{"compound": "monoclinic ZrO2", "space_group": "P21/c", "system": "Lu substituting for Zr, 25% Lu", "method": "r²SCAN+D3(BJ)-ATM", "net magnetic moment of the simulation cell (spin only) [μ_B]": 1, "largest local spin magnetic moment μ_spin [μ_B]": 0.309}
{"compound": "CaMgGe", "space_group": "P4/nmm", "system": "Sb substituting for Ge, 1 in 8", "method": "HSEsol", "remark": "doubtful: a missing or small moment may come from starting with too little spin, or none", "net magnetic moment of the simulation cell (spin only) [μ_B]": 0.000, "largest local spin magnetic moment μ_spin [μ_B]": 0.000}
{"compound": "V4O3F5", "space_group": "Imm2, No. 44", "system": "Ti(V) defect (next to 3 F and 3 O), 1 in 12", "method": "HSE06", "net magnetic moment of the simulation cell (spin only) [μ_B]": 26}
{"compound": "Cs2TaOCl5", "space_group": "I4mm, No. 107", "system": "Vac(Cl) (q = 0) defect (site 2 of 2), 36-atom cell", "method": "WC", "remark": "doubtful: the moment doesn't fit the electron count, so bands are partly filled on this k-mesh", "net magnetic moment of the simulation cell (spin only) [μ_B]": 0.700, "largest local spin magnetic moment μ_spin [μ_B]": 0.418}
{"compound": "Ni3AuC", "space_group": "Pm-3m, No. 221", "system": "B(C) defect, 1 in 7", "method": "HSE12", "net magnetic moment of the simulation cell (spin only) [μ_B]": 18.17, "largest local spin magnetic moment μ_spin [μ_B]": 0.893}
{"compound": "Y2O2BrI", "space_group": "P4mm, No. 99", "system": "Vac(Br) (q = 0) defect, 48-atom cell", "method": "MS-B86bl", "net magnetic moment of the simulation cell (spin only) [μ_B]": 0.999, "largest local spin magnetic moment μ_spin [μ_B]": 0.067}
{"compound": "stannite-type Cu2ZnGeSe4", "system": "Cr(Ge) defect, 1 in 4", "method": "GAM", "net magnetic moment of the simulation cell (spin only) [μ_B]": 2, "largest local spin magnetic moment μ_spin [μ_B]": 3.055}
{"compound": "Mg3Zn3S2Te4", "space_group": "P1, No. 1", "system": "Cu(Mg) defect (next to 2 S and 2 Te), 1 in 9", "method": "LC-ωPBE", "net magnetic moment of the simulation cell (spin only) [μ_B]": 1, "largest local spin magnetic moment μ_spin [μ_B]": 0.206}
{"compound": "Y2InAlN4", "space_group": "Pm, No. 6", "system": "Vac(Y) (q = 0) defect (site 1 of 2), 32-atom cell", "method": "PBEsol", "net magnetic moment of the simulation cell (spin only) [μ_B]": 3, "largest local spin magnetic moment μ_spin [μ_B]": 0.501}
{"compound": "Cs3CdH5", "space_group": "I4/mcm, No. 140", "system": "Vac(H) (q = 0) defect (6-fold site), 36-atom cell", "method": "r²SCAN", "net magnetic moment of the simulation cell (spin only) [μ_B]": 1, "largest local spin magnetic moment μ_spin [μ_B]": 0.027}
{"compound": "In2Al3P2As3", "space_group": "C2, No. 5", "system": "P(i) (q = 0) defect, 30-atom cell", "method": "PBEsol", "remark": "doubtful", "net magnetic moment of the simulation cell (spin only) [μ_B]": 0.311, "largest local spin magnetic moment μ_spin [μ_B]": 0.046}
{"compound": "Hg2OCl", "space_group": "P-1", "system": "N substituting for O, 1 in 8", "method": "PBEsol", "net magnetic moment of the simulation cell (spin only) [μ_B]": 1}
{"compound": "Rb2PdF3Br", "space_group": "Amm2, No. 38", "system": "Vac(Rb) (q = 0) defect, 28-atom cell", "method": "r²SCAN+D3(BJ)-ATM", "net magnetic moment of the simulation cell (spin only) [μ_B]": 1, "largest local spin magnetic moment μ_spin [μ_B]": 0.158}
{"compound": "infinite-layer LaNiO2", "system": "Ba(La) defect, 1 in 8", "method": "MVS", "remark": "doubtful", "net magnetic moment of the simulation cell (spin only) [μ_B]": 6.639, "largest local spin magnetic moment μ_spin [μ_B]": 0.801}
{"compound": "alpha-PbO2", "space_group": "Pbcn", "system": "Be substituting for Pb, 1 in 8", "method": "r²SCAN", "remark": "doubtful: the cell isn't fully relaxed", "net magnetic moment of the simulation cell (spin only) [μ_B]": 0.000, "largest local spin magnetic moment μ_spin [μ_B]": 0.812}
{"compound": "ZrGe5N8", "space_group": "I-4, No. 82", "system": "Vac(N) (q = 0) defect (next to 3 Ge), 28-atom cell", "method": "PBEsol", "remark": "doubtful", "net magnetic moment of the simulation cell (spin only) [μ_B]": 0.479, "largest local spin magnetic moment μ_spin [μ_B]": 0.042}
{"compound": "Cd2HgSe2Te", "space_group": "P3m1", "system": "Sb substituting for Te, 1 in 4", "method": "HSE06", "remark": "doubtful", "net magnetic moment of the simulation cell (spin only) [μ_B]": 0.000, "largest local spin magnetic moment μ_spin [μ_B]": 0.000}
{"compound": "NaLa2TaO6", "space_group": "R3, No. 146", "system": "Vac(La) (q = 0) defect (site 1 of 2), 30-atom cell", "method": "r²SCAN", "net magnetic moment of the simulation cell (spin only) [μ_B]": 3}
{"compound": "FeZrF6", "space_group": "Fm-3m, No. 225", "system": "Ti(Zr) defect, 1 in 4", "method": "r²SCAN", "net magnetic moment of the simulation cell (spin only) [μ_B]": 16, "largest local spin magnetic moment μ_spin [μ_B]": 3.690}
{"compound": "rock-salt SrO", "space_group": "Fm-3m, No. 225", "system": "Rh(Sr) defect, 1 in 27", "method": "PBEsol", "remark": "doubtful: a missing or small moment may come from starting with too little spin, or none", "net magnetic moment of the simulation cell (spin only) [μ_B]": 1, "largest local spin magnetic moment μ_spin [μ_B]": 0.774}
{"compound": "Cs2TiF6", "space_group": "Fm-3m", "system": "V substituting for Ti, 1 in 4", "method": "r²SCAN", "net magnetic moment of the simulation cell (spin only) [μ_B]": 1, "largest local spin magnetic moment μ_spin [μ_B]": 0.868}
{"compound": "Pt2Si", "space_group": "P-62m, No. 189", "system": "Cr(Si) defect (site 1 of 2), 16.7% Cr", "method": "HSE06", "remark": "doubtful: this method may have relaxed the cell to another structure than the given one", "net magnetic moment of the simulation cell (spin only) [μ_B]": 2.979, "largest local spin magnetic moment μ_spin [μ_B]": 3.069}
{"compound": "B-V2O5", "system": "Co(V) defect, 1 in 8", "method": "r²SCAN+rVV10", "net magnetic moment of the simulation cell (spin only) [μ_B]": 4, "largest local spin magnetic moment μ_spin [μ_B]": 2.096}
{"compound": "In5Ga3P5Sb3", "space_group": "P1", "system": "Ru substituting for Ga (site 2 of 3), 1 in 6", "method": "PBEsol", "remark": "doubtful", "net magnetic moment of the simulation cell (spin only) [μ_B]": 0.452, "largest local spin magnetic moment μ_spin [μ_B]": 0.153}
{"compound": "CoCuF6", "space_group": "R-3", "system": "Fe substituting for Co, 1 in 4", "method": "r²SCAN", "remark": "doubtful", "net magnetic moment of the simulation cell (spin only) [μ_B]": 9, "largest local spin magnetic moment μ_spin [μ_B]": 3.954}
{"compound": "RbInW2O8", "space_group": "P-3m1, No. 164", "system": "Ta(W) defect, 1 in 6", "method": "r²SCAN", "net magnetic moment of the simulation cell (spin only) [μ_B]": 1, "largest local spin magnetic moment μ_spin [μ_B]": 0.540}
{"compound": "La4MnOS6", "space_group": "P63mc, No. 186", "system": "F(O) defect, 1 in 4", "method": "PBEsol", "remark": "not the ground state", "net magnetic moment of the simulation cell (spin only) [μ_B]": 19, "largest local spin magnetic moment μ_spin [μ_B]": 4.067}
{"compound": "B-type Sc2O3", "space_group": "C2/m", "system": "Na substituting for Sc (site 3 of 3), 1 in 12", "method": "LAK", "net magnetic moment of the simulation cell (spin only) [μ_B]": 2, "largest local spin magnetic moment μ_spin [μ_B]": 0.609}
{"compound": "Ba4SeTe3", "space_group": "Cmmm, No. 65", "system": "Vac(Ba) (q = 0) defect (next to 2 Se and 4 Te), 32-atom cell", "method": "r²SCAN+D3(BJ)", "remark": "doubtful: the moment doesn't fit the electron count, so bands are partly filled on this k-mesh", "net magnetic moment of the simulation cell (spin only) [μ_B]": 1.538, "largest local spin magnetic moment μ_spin [μ_B]": 0.408}
{"compound": "Mo2N3", "space_group": "Cm, No. 8", "system": "N(i) (q = 0) defect, 30-atom cell", "method": "HSE06", "remark": "doubtful: the moment doesn't fit the electron count, so bands are partly filled on this k-mesh", "net magnetic moment of the simulation cell (spin only) [μ_B]": 1.25, "largest local spin magnetic moment μ_spin [μ_B]": 0.552}
{"compound": "Ba2V3O9", "space_group": "P21, No. 4", "system": "Hf(V) defect (site 3 of 3), 1 in 6", "method": "SOGGA", "net magnetic moment of the simulation cell (spin only) [μ_B]": 1, "largest local spin magnetic moment μ_spin [μ_B]": 0.938}
{"compound": "K2HgSeTe", "space_group": "P21/m", "system": "Sb substituting for Se, 1 in 6", "method": "LDA", "net magnetic moment of the simulation cell (spin only) [μ_B]": 1, "largest local spin magnetic moment μ_spin [μ_B]": 0.766}